First-principles data

compound & symmetry & case & theory & remark & result \\
\hline
the coincidence interface of Rh(111) with N-terminated wurtzite AlN(000-1) & - & matched at 4:3 surface cells, rotated by 30°, AlN strained by -0.1% and -0.1% & r²SCAN+rVV10 & not checked against measurements; an idealized interface & work of separation for cohesive failure in the Rh, leaving its interfacial layer bonded to the other side 5.00 J/m² \\
zinc-blende GaP & F-43m & Ru on Ga's site, net spin 2 μB at charge -1 and 3 μB at charge -2 & DFT-r2SCAN & the spin is unsure; such values missed their lab check & FWHM at 0 K of the luminescence from hole capture by a centre of charge -2 0.14 eV \\
monoclinic ordered Hf$_{0.5}$Zr$_{0.5}$O$_2$ & #7 & La$_\text{Hf}$, polar orthorhombic phase, Hf and Zr in alternate (001) planes, charge +2, spin 3/2, about C1 symmetry, nucleus: O with 2 Zr at 2.09 to 2.34 Å, 1 Hf at 2.20 Å and 1 O at 2.25 Å, 2.78 Å from the atom with the most spin & DFT-HSE06 & a lower, rearranged state exists; the defect's images may have set the spin's place & smallest-magnitude principal value of the ¹⁷O hyperfine tensor 9.09 MHz; oxygen-17 hyperfine interaction tensor eigenvalue with the middle absolute value 9.76 MHz; principal component of A(¹⁷O) with the largest absolute value -73.1 MHz; core correction A$_{1c}$ to the ¹⁷O Fermi-contact hyperfine coupling 23.7 MHz \\
cubic Cu & #225 & S atom adsorption on the (111) surface, unreconstructed, with the B step (close-packed, with a triangular microfacet), on the vicinal (332) surface with terraces 11.7 Å wide, one S per 7.6 Å of step & r²SCAN+rVV10 on rescaled PBEsol geometries & not checked against measurements & step binding energy (most stable step site vs. most stable terrace site, positive if the step is favored) 0.30 eV; change in step formation energy per unit length when S moves from a terrace site to a step site -40 meV/Å; base-10 logarithm of the occupation of the most favourable step site relative to the most favourable terrace site (dilute Boltzmann approximation, 25 °C) 5.1; base-10 logarithm of the occupation of the most favourable step site relative to the most favourable terrace site (dilute Boltzmann approximation, 200 °C) 3.2; base-10 logarithm of the occupation of the most favourable step site relative to the most favourable terrace site (dilute Boltzmann approximation, 400 °C) 2.2 \\